Computed values

PBEsol run on (100)-oriented AlIn2P3 surface (Imm2), 8.1 Å thick layer finished: mean distance to the closest neighbouring atom = 2.410 angstrom, vertical distance between the film's topmost and bottommost nuclei = 6.599 angstrom, minimum nearest-neighbour distance = 2.330 angstrom
r2SCAN run on (11-20)-oriented ordered Cd0.5Zn0.5S surface (P3m1), 7.9 Å thick layer finished: mean distance to the closest neighbouring atom = 2.339 angstrom, vertical distance between the film's topmost and bottommost nuclei = 6.582 angstrom, minimum nearest-neighbour distance = 2.250 angstrom
r²SCAN+rVV10 run on GeO4Sn2Zn (Pm), nanosheet, number of layers: 2 finished: mean distance to the closest neighbouring atom = 2.014 angstrom, distance between the outermost atomic planes = 7.083 angstrom, average interlayer distance d = 4.777 angstrom
PBEsol run on GaSb (gallium antimonide) (I-4m2), (100) surface plane, 21.8 Å thick layer finished: mean distance to the closest neighbouring atom = 2.809 angstrom, vertical distance between the film's topmost and bottommost nuclei = 19.50 angstrom, minimum nearest-neighbour distance = 2.793 angstrom
PBE run on Ge2SiN4 (P21/m), (010) surface, 4.6 Å film finished: mean distance to the closest neighbouring atom = 1.743 angstrom, vertical distance between the film's topmost and bottommost nuclei = 3.736 angstrom, minimum nearest-neighbour distance = 1.629 angstrom
r2SCAN run on TaAs (tantalum arsenide) (I41md), (100) surface plane, 5.2 Å thick layer finished: mean distance to the closest neighbouring atom = 2.565 angstrom, vertical distance between the film's topmost and bottommost nuclei = 3.760 angstrom, minimum nearest-neighbour distance = 2.433 angstrom
PBEsol run on VCrBr6, sheet finished: mean distance to the closest neighbouring atom = 2.484 angstrom, distance between the outermost atomic planes = 2.862 angstrom, lattice parameter a = 6.334 angstrom, mean bond length at the Br site for 2-fold coordination = 2.492 angstrom
PBEsol run on (110)-oriented Al2N3Y surface (Cmc21), 5.0 Å thick layer finished: mean distance to the closest neighbouring atom = 1.898 angstrom, vertical distance between the film's topmost and bottommost nuclei = 3.826 angstrom, minimum nearest-neighbour distance = 1.832 angstrom
PBEsol run on NbMn (Cmmm), (010) surface, 11.1 Å film finished: mean distance to the closest neighbouring atom = 2.535 angstrom, vertical distance between the film's topmost and bottommost nuclei = 9.136 angstrom, minimum nearest-neighbour distance = 2.487 angstrom
PBE+D3(BJ) run on Sb2SeTe2 (R3m), nanosheet, number of layers: 2 finished: mean distance to the closest neighbouring atom = 2.946 angstrom, distance between the outermost atomic planes = 17.03 angstrom, average interlayer distance d = 9.779 angstrom
LDA run on (11-20)-oriented CdSeTeZn surface (R3m), 12.7 Å thick layer finished: mean distance to the closest neighbouring atom = 2.507 angstrom, vertical distance between the film's topmost and bottommost nuclei = 11.64 angstrom, minimum nearest-neighbour distance = 2.397 angstrom
PBEsol run on (100)-oriented CGeSi4 surface (Imm2), 7.2 Å thick layer finished: mean distance to the closest neighbouring atom = 2.138 angstrom, vertical distance between the film's topmost and bottommost nuclei = 6.238 angstrom, minimum nearest-neighbour distance = 1.857 angstrom
PBE run on (0001)-oriented hcp cobalt surface (P63/mmc), 10.1 Å thick layer finished: mean distance to the closest neighbouring atom = 2.440 angstrom, vertical distance between the film's topmost and bottommost nuclei = 7.972 angstrom, minimum nearest-neighbour distance = 2.428 angstrom
PBEsol run on (001)-oriented α-tungsten disilicide surface, 15.7 Å thick layer finished: mean distance to the closest neighbouring atom = 2.571 angstrom, vertical distance between the film's topmost and bottommost nuclei = 14.22 angstrom, minimum nearest-neighbour distance = 2.538 angstrom
LDA run on (110)-oriented CoFe surface (Pm-3m), 7.8 Å thick layer finished: mean distance to the closest neighbouring atom = 2.351 angstrom, vertical distance between the film's topmost and bottommost nuclei = 5.923 angstrom, minimum nearest-neighbour distance = 2.307 angstrom
PBE+D3(BJ) run on MoS6Se2W3 (Cm), nanosheet, number of layers: 2 finished: mean distance to the closest neighbouring atom = 2.425 angstrom, distance between the outermost atomic planes = 9.460 angstrom, average interlayer distance d = 6.149 angstrom
PBEsol run on ZrSe2 (zirconium diselenide) (P21/c), (100) surface plane, 12.8 Å thick layer finished: mean distance to the closest neighbouring atom = 2.595 angstrom, vertical distance between the film's topmost and bottommost nuclei = 11.21 angstrom, minimum nearest-neighbour distance = 2.508 angstrom
PBE run on TiAl (titanium aluminide) (P-3m1), (10-10) surface plane, 10.2 Å thick layer finished: mean distance to the closest neighbouring atom = 2.754 angstrom, vertical distance between the film's topmost and bottommost nuclei = 8.281 angstrom, minimum nearest-neighbour distance = 2.723 angstrom
PBEsol run on (100)-oriented Fe2O3Sr surface (Cmmm), 3.8 Å thick layer finished: mean distance to the closest neighbouring atom = 1.988 angstrom, vertical distance between the film's topmost and bottommost nuclei = 2.093 angstrom, minimum nearest-neighbour distance = 1.875 angstrom
PBE run on AlB2P3 (P3m1), (11-20) surface, 8.5 Å film finished: mean distance to the closest neighbouring atom = 2.014 angstrom, vertical distance between the film's topmost and bottommost nuclei = 8.006 angstrom, minimum nearest-neighbour distance = 1.917 angstrom
LDA run on TiTaAl4 (P2/m), (100) surface, 12.1 Å film finished: mean distance to the closest neighbouring atom = 2.685 angstrom, vertical distance between the film's topmost and bottommost nuclei = 10.34 angstrom, minimum nearest-neighbour distance = 2.632 angstrom
PBEsol run on SiO2, (0001) film, about 7 Å thick, with S for the outermost O finished: mean distance to the closest neighbouring atom = 1.673 angstrom, distance between the outermost atomic planes = 7.902 angstrom, nearest-neighbour distance from a substitution site to the rest of the slab = 1.936 angstrom
PBEsol run on (11-20)-oriented ordered Hf0.5Zr0.5Se2 surface (R-3m), 9.9 Å thick layer finished: mean distance to the closest neighbouring atom = 2.615 angstrom, vertical distance between the film's topmost and bottommost nuclei = 9.128 angstrom, minimum nearest-neighbour distance = 2.600 angstrom
PBEsol run on (0001)-oriented hexagonal sodium antimonide surface, 9.5 Å thick layer finished: mean distance to the closest neighbouring atom = 3.082 angstrom, vertical distance between the film's topmost and bottommost nuclei = 7.609 angstrom, minimum nearest-neighbour distance = 3.069 angstrom